Computed values

We ran PET-OMat-S (machine-learned potential) on monoclinic TaMoTiC₃ [C2/m, #12] and found that its K_0 is 295 GPa. When rhombohedral GaNiRu₂Hf₄ [R3̄m, #166] is calculated with SevenNet-0 (machine-learned potential), the K_0 is 140 GPa. We ran SevenNet-l3i5 (machine-learned potential) on monoclinic Ti₃Pb₂O₈ [C2/m, #12] and found that its K_0 is 78 GPa. When orthorhombic Ni₇PdPtFe₃ [Fmmm, #69] (ordered, space group Fmmm, 100% unlike pairs) is calculated with PET-OMat-S (machine-learned potential), the K_0 is 156 GPa. When WCo2Ni [P4/mmm] is calculated with r2SCAN, the K_0 is 292 GPa. When HfNb3Mo3Al [R3] is calculated with MACE-MPA-0 (machine-learned potential), the K_0 is 175 GPa. We ran PET-MAD-S 1.6 (machine-learned potential) on tetragonal V₆Ta [I4/mmm, #139] and found that its K_0 is 137 GPa. We ran SevenNet-0 (machine-learned potential) on rhombohedral In₄ZnP₄Te [R3m, #160] and found that its K_0 is 53 GPa. When tetragonal Cs₂GeCl₂At₂ [I4/mmm, #139] (in the Cs₂SnCl₂At₂ lattice) is calculated with r2SCAN, the K_0 is 8 GPa. We ran PBEsol on tetragonal CoPdSr₂Si₂ [P4̄m2, #115] and found that its K_0 is 27 GPa. We ran r2SCAN on InGa5Sb3As3 [Pmm2] and found that its K_0 is 58 GPa. We ran SevenNet-0 (machine-learned potential) on Rh3Mg2In [P4/mmm] (on the lattice of Rh3Zn2In) and found that its K_0 is 194 GPa. We ran PET-OMat-S (machine-learned potential) on RuZrNbN2 [R3m] and found that its K_0 is 238 GPa. When tetragonal SnGeS₄ [P4̄2c, #112] (in the SnGeSe₄ lattice) is calculated with PBEsol, the K_0 is 13 GPa. When BeHg3S2Te2 [R3m] is calculated with PBEsol, the K_0 is 53 GPa. When cubic RhPbNaH₆ [F4̄3m, #216] is calculated with MACE-MPA-0 (machine-learned potential), the K_0 is 41 GPa. When orthorhombic Mn₃B [Pnma, #62] is calculated with MACE-MPA-0 (machine-learned potential), the K_0 is 207 GPa. When trigonal SnSr₂Te₃ [P3̄m1, #164] is calculated with HSE06, the K_0 is 37 GPa. We ran PBEsol on rhombohedral Zr₂ScLiO₆ [R3, #146] and found that its K_0 is 135 GPa. We ran r2SCAN on hexagonal SnAgSr [P6̄2m, #189] and found that its K_0 is 47 GPa. When tetragonal Cu₂PtSc [P4/mmm, #123] is calculated with r2SCAN, the K_0 is 146 GPa. We ran PET-OMat-S (machine-learned potential) on Nb5CrMn4 [P4/mmm] and found that its K_0 is 205 GPa. We ran PET-MAD-S 1.6 (machine-learned potential) on tetragonal CdPdCs₂Br₆ [I4/mmm, #139] and found that its K_0 is 16 GPa. When monoclinic Al₄Pt₃CoNb₄ [Pm, #6] is calculated with MACE-MPA-0 (machine-learned potential), the K_0 is 194 GPa. When hexagonal CoMnP [P6̄2m, #189] (in the MnRhP lattice) is calculated with PBEsol, the K_0 is 84 GPa. When NbMnIrAl [F-43m] is calculated with r2SCAN, the K_0 is 242 GPa. We ran MACE-MPA-0 (machine-learned potential) on rhombohedral Al₂Co₅Mo [R3̄m, #166] and found that its K_0 is 216 GPa. We ran PET-OMat-S (machine-learned potential) on tetragonal Fe₂YSrO₅ [P4/mmm, #123] and found that its K_0 is 119 GPa. We ran PBEsol on tetragonal In₂Ti₃Ta₃ [I4mm, #107] and found that its K_0 is 137 GPa. When monoclinic AgPd₂S₄ [P2/m, #10] is calculated with MACE-MPA-0 (machine-learned potential), the K_0 is 71 GPa. We ran r2SCAN on monoclinic Li₄La₄SiGe₃ [C2, #5] (in the La₄Zn₄SiGe₃ lattice) and found that its K_0 is 59 GPa. We ran r2SCAN on CdBi2 [P-3m1] and found that its K_0 is 37 GPa.